Computed values

* amorphous InGaZnO<sub>4</sub> quenched at 270 K/ps, O atom (bonded to 1 In and 2 Ga; 3.21 Å from the defect) at an O vacancy holding two H (charge 0; as two H on metals; the missing O was bonded to 2 In, 1 Ga and 1 Zn; nearest metals Ga at 1.8 Å, In at 2.2 Å, In at 2.3 Å, Zn at 2.3 Å and In at 3.6 Å): HSE06 on r2SCAN geometries (remark: such values missed their lab check; a learned potential made the glass) ¹⁷O C_Q 4.69 MHz